Calculations on the Mn-O pair (Mn on Rh's site and interstitial O) in cubic Rh in Fm-3m (108-atom host supercell) with r²SCAN (remark: not checked against measurements) yield a binding energy of the lowest-energy configuration found (positive = attractive) of 0.611 eV.

Calculations on the complex formed by Ge-site Al and O-site F in alpha-quartz GeO2 in P3121 (lowest-energy structure taken separately for each charge) with DD-r2SCAN (remark: the supercell may bias an open shell's anisotropy; not checked against measurements) yield a gradient of formation energy against tensile biaxial strain, (001) plane, charge +1, p-type limit (E_F at VBM) of -3 meV/%, a strain sensitivity of the defect formation energy under [100] uniaxial tensile stress, signed minimum over orientations (q = +1, Fermi level at VBM) of -4 meV/% and an upper limit over orientations of the formation energy vs. tensile strain slope, uniaxial stress along [100], charge +1, Fermi energy at the valence band edge of 1 meV/%.

With HSE06-D3(BJ)//r2SCAN+rVV10, we obtain for the reaction Sb(CH3)3(g) → Sb(CH3)2* + CH3* (dissociative adsorption) at two atoms of one trimer (bare As and bare As) on InAs(111)B-2×2 free of foreign adsorbates (cell cross-section 1.92 nm² parallel to the surface) (remark: r2SCAN+rVV10 missed its lab check on barriers; other bonds change too) a reverse reaction barrier of 1.97 eV.

With RPBE on rescaled r2SCAN geometries, we obtain for a free-standing 4.28 nm thick (010) film of orthorhombic TiSi2 in Cmcm (31 atomic planes, both surfaces ending in Si 1.99 Å above the adjacent Ti plane as cut) (remark: not checked against measurements) an energy per atom relative to the bulk crystal at 0 K (excess atoms referenced to diamond-structure Si) of 0.066 eV/atom and a nominal-area surface energy γ (0 K, excess atoms at the chemical potential of bulk Si in the diamond structure) of 1.56 J/m^2.

Calculations on Fe on In's site at the P core of the 30° Shockley partial in cubic InP in F-43m (Burgers vector 1/6⟨112⟩, line along ⟨110⟩, glide plane (111), core structure: glide set, with its core atoms paired along the line, one defect per 16.7 Å of line) with HSE06 on r2SCAN geometries (remark: the same calculation in r2SCAN missed its lab check in Si) yield a binding energy to the dislocation in charge state 0 (positive = attractive) of 0.17 eV.

With r²SCAN, we obtain for a Ga atom (bonded to 4 O; 3.80 Å from the defect) at an O vacancy holding two H (charge +2; as one H on metal and a hydroxyl; the missing O was bonded to 2 Ga and 1 Zn; nearest metals Zn at 1.7 Å, Ga at 1.8 Å, Ga at 3.1 Å, Ga at 3.3 Å and Ga at 3.3 Å) in amorphous Ga-Zn oxide (Ga:Zn = 2:1) (remark: such values missed their lab check; a learned potential made the glass; includes a lasting rearrangement of the glass) a nuclear quadrupole coupling constant C_Q of ⁷¹Ga of 16.5 MHz and an electric field gradient asymmetry parameter of 0.81.

With ωB97X-D3(BJ), we obtain for the transition state of the gas-phase ligand exchange Si(CH3)3(OCH3) + Al(CH3)3 → Si(CH3)4 + Al(CH3O)(CH3)2 (singlet path) a Si···O separation in the bond undergoing cleavage of 1.89 Å, a Si-O Mayer bond order (breaking bond) of 0.57, an Al···C separation in the bond undergoing cleavage of 2.08 Å, an Al-C Mayer bond order (breaking bond) of 0.62, a forming Si–C bond length of 2.31 Å and a Mayer bond order between the bond-forming Si and C atoms of 0.52.

With r2SCAN+rVV10, we obtain for the reaction Se-Se + H2O → Se-OH + H-Se of one molecule with one Se-Se bond in amorphous-phase As2Se3 (average of 3 typical bonds) (remark: barely checked against measurements; a learned potential made the glass; probably about 0.2 eV too low, to judge by coupled cluster on molecules; many such bonds gave no path) a transition-state energy relative to the gas-phase molecule and pristine glass of 1.66 eV and an E_a (from the molecule's lowest state next to the bond) of 2.07 eV.